DFT results

| Formula | Space group | Method | net magnetic moment μ [μ_B/atom] |
|---|---|---|---|
| K2MnAuAs | No. 129 | r²SCAN+rVV10 | 0.00 |